Calculated properties

[HSE06//r2SCAN+rVV10] rearranged hydroxyl-terminated (OH) hexagonal La2O3(0001) slab in which Br atoms replace 7.5 OH groups per nm², 1.20 nm² slab cell (remark: a rebuilt layer, which a real surface needn't reach): shift of the vacuum level from the unmodified surface (against the potential deep in the slab) = 2.05 eV
[RPBE//r2SCAN+rVV10] GaN(10-10), with one NH2 on each top Ga and one H on each top N, after replacing 6.1 NH2 per nm² by Br, 0.99 nm² cell: shift of the vacuum level from the unmodified surface (against the potential deep in the slab) = 2.06 eV
[r2SCAN+rVV10] germanium (100) surface, initially bare with p(2×2) buckled dimers, with 9.4 × 10¹⁴ I atoms/cm² adsorbed, 1.28 nm² slab cell (remark: a rebuilt layer, which a real surface needn't reach; this method missed its lab check on level shifts): shift of the vacuum level from the unmodified surface (against the potential deep in the slab) = 1.00 eV
[rev-vdW-DF2//r2SCAN+rVV10] β-Si3N4(10-10) with 3.0 HBr/nm² adsorbed on the bare surface, 1.32 nm² slab cell (remark: a rebuilt layer, which a real surface needn't reach): shift of the vacuum level from the unmodified surface (against the potential deep in the slab) = -0.51 eV
[r2SCAN+rVV10] fluorinated anatase TiO2(001), with 4.7 terminal F per nm², after adsorbing 4.7 HF per nm², 1.28 nm² cell (remark: a rebuilt layer, which a real surface needn't reach): shift of the vacuum level from the unmodified surface (against the potential deep in the slab) = -0.67 eV
[rev-vdW-DF2//r2SCAN+rVV10] H-adsorbed rutile SnO2(110), 14.0 H nm⁻², from the bare surface, 1.29 nm² slab cell (remark: a rebuilt layer, which a real surface needn't reach; electrons probably enter the slab's conduction band, so it's sensitive to the cell and method; sensitive to the slab's thickness): shift of the vacuum level from the unmodified surface (against the potential deep in the slab) = -2.08 eV